Formula  Symmetry  Case  Functional  Remark  Result
W(110) with one threefold-site O atom per two top-layer W atoms (2×1 periodicity)  -  surface W atom (bonded to H, O and 10 W; 1.2 Å below the adsorbate-free surface's top heavy atom) beside the adsorbed product of the step SiH3(NiPr2) → SiH3* + NiPr2*, at a coverage of 0.88/nm²  PBEsol ΔSCF on r2SCAN+rVV10 geometries  its lab check passed, but had no case like this; the product may have lower forms  W 4f7/2 binding energy (referenced to the Fermi level, calibrated to one measured line) 31.42 eV; W 4f7/2 relative binding energy (substrate line set to zero) 0.03 eV
a free-standing (111) film of 6 cation layers cut from polar orthorhombic (Pca21) Hf0.5Zr0.5O2  -  polar axis c, Hf and Zr in alternate planes, with 1 × (OH⁻ added on the positive face and H⁺ added on the negative face), doped with 2 Gd for Hf and 1 O vacancy per 45 Å² cell, dopants in the outermost cation layer at the polarization's negative face  one-shot HSE06 on r2SCAN+rVV10 orbitals and geometries  not checked against measurements; includes a lasting rearrangement of the host; sensitive to the arrangement of H; the k-mesh can miss a band edge; 4f levels left out  surface ionization energy at the positive end of the polarization 7.34 eV; ionisation potential at the negatively polarised face 5.94 eV; P+ surface electron affinity 2.44 eV; χ (P⁻ surface) 1.03 eV; calculated VBM–CBM gap (counting any surface states) 4.90 eV
single Sn adatom at a square-microfacet (A-type) step on the Ru(0001) surface  -  -  RPBE  -  energy at the lower step edge relative to the terrace -0.893 eV
N-decorated O vacancy near the interface of amorphous HfO2 on amorphous SiO2  -  in the amorphous HfO2, 2.0 Å away from interface 1  TASK  one site in one model; the glass itself may hold the carrier; the same calculation in HSE06 missed its lab check  trap energy E_T − E_V for the +2/-1 transition, with respect to the a-HfO2 valence band 0.82 eV
Ge(111):H (1 H per top Ge)  -  etch step (*Ge)GeF3 + H2O(g) → *GeH + GeF3(OH)(g) (H2O breaking the last Ge-Ge back bond; once the site has reacted with 2 HF), computational cell spanning 1.25 nm² in the surface plane  HSE06-D3(BJ)//r2SCAN+rVV10  its k-points omit Γ, so the gap may be too wide; may include the relief of strain in an etched pit  calculated HOMO–LUMO gap of the thin slab after the step (including surface states, any gaseous product removed) 1.90 eV; position of the slab's highest occupied electronic level after the step and loss of any gaseous product (vacuum level set to zero) -4.89 eV; vacuum-referenced energy of the slab's lowest unoccupied state after reaction and desorption of any volatile product -3.00 eV
α-quartz silicon(IV) oxide  -  Li interstitial neighboring a N-for-O substitution, total spin moment of 1 μB in the -1 charge state and 0 μB in the -2 charge state, with a metastable structure in the -1 charge state  hybrid DFT (HSE06)  one charge is never the lowest (negative U); the pair isn't bound at some charges; such values missed their lab check  relaxation energy in charge state -1, from the equilibrium geometry of charge state -2 2.29 eV
wurtzite Al0.67Sc0.33N(0001) sandwiched between short-circuited Ru(0001) electrodes  -  8 cation planes thick, ordered alloy with zigzag chains of the rarer cation, hcp Ru strained to fit the film, abrupt single-domain model, with 1/3 N removed for each outermost cation at its top interface, polarized toward the top interface  PBEsol with a finer k-mesh on r2SCAN+rVV10 geometries  the same calculation in HSE06 missed its lab check  electron barrier height for polarization directed away from the interface 1.09 eV; φ_Bn at the interface where P points from the film into the electrode 0.61 eV; Schottky barrier for holes Φ_Bp (P away from the contact) 1.62 eV; hole Schottky barrier height with polarization pointing toward the interface 2.11 eV
amorphous In-Ga oxide (In:Ga = 1:2)  -  O atom (bonded to 3 Ga; 2.67 Å from the defect) at interstitial H (charge -1; as H on metal; nearest metals Ga at 1.5 Å, Ga at 2.5 Å, Ga at 3.0 Å, Ga at 3.1 Å and Ga at 3.3 Å)  DFT (r2SCAN)  such values missed their lab check; a learned potential made the glass; usually not the lowest form at this charge  ¹⁷O C_Q 5.45 MHz; electric field gradient asymmetry parameter 0.66
reaction Ni(tmeda)* → Ni(CH3N(CH3)CH2CHN(CH3)CH3)* + H* on Ni/Si-terminated NiSi(010) (axes b < a < c)  -  tmeda: tetramethylethylenediamine  rev-vdW-DF2  this method puts whole depositions too far uphill  reaction energy with each species adsorbed separately -0.49 eV
zinc-blende aluminum monophosphide  -  Ta-for-Al substitution, net charge +2 e  DFT (r2SCAN)  -  nearest-neighbor Ta–P distance (4 P atoms) 2.39 angstrom; longitudinal force constant Φ_L(Ta–P) for the 4 P atoms nearest to Ta 11.3 eV/Å²
monoclinic zirconium(IV) oxide  P21/c, #14  F interstitial neighboring a N-for-O substitution, charge -1, spin 1/2, on the O site with 3 Zr at a mean 2.09 Å, about C1 symmetry, nucleus: Zr with 6 O at 2.05 to 2.32 Å and 1 N at 2.18 Å, 2.18 Å from the atom with the most spin  r2SCAN on HSE06 geometries  this charge is never the stable one; the isotropic part lacks core polarization; in a test radical the isotropic part was over 25% off the all-electron value  anisotropic component (A∥ − A_iso)/2 of the ⁹¹Zr hyperfine tensor 0.49 MHz
Bi-doped Si3Ge (P-4m2, 1.04% of Si sites substituted, 3.8×10²⁰ cm⁻³)  -  ordered alloy, charge-neutral dopants repeated periodically, Si_2Ge_2-coordinated site, cell at the pristine-host r2SCAN lattice, site symmetry mm2 (C2v), spin-orbit omitted  DFT (r2SCAN)  not checked against measurements; another form is close in energy, and other methods may prefer it  change in VBM energy due to doping, with the host atom cores as reference -0.015 eV; VBM spectral weight 99 %; VBM weight on Bi 1.4 %; conduction-band shift ΔE_c relative to the undoped crystal, aligned at the host cores -0.025 eV; CBM spectral weight 99 %; Bi character at the bottom of the conduction band 0.9 %